First-principles data

## amorphous HfO2 layer between (001)-oriented TiN electrodes with an additional 5.2 oxygen atoms per square nanometre, Hf atom (bonded to 6 O at 2.06 to 2.33 Å and 1 N at 2.44 Å; 3.4 Å from the defect's centre; 3.4 Å into the amorphous HfO2 from the electrode's outer plane) at C on O's site (in the electrode's outer plane) in a stack
PBEsol ΔSCF on r²SCAN geometries results
remark: atoms' shifts narrowly missed their lab check; one small model of the interface; the stack has a lower, rebuilt form; includes a wider rearrangement of the stack; atoms move off their sites; the oxide's binding energies are probably too high
Fermi-referenced Hf 4f binding energy of the solid minus the vacuum-referenced value for HfF4 gas: -8.30 eV

## HfO2 (amorphous) between the (111) faces of two platinum electrodes, Hf atom (bonded to 7 O at 2.06 to 2.27 Å; 5.5 Å into the amorphous HfO2 from the electrode's outer plane) in a stack
PBEsol ΔSCF on r²SCAN geometries results
remark: atoms' shifts narrowly missed their lab check; one small model of the interface; the stack has a lower, rebuilt form; the oxide's binding energies are probably too high
Fermi-referenced Hf 4f binding energy of the solid minus the vacuum-referenced value for HfF4 gas: -9.42 eV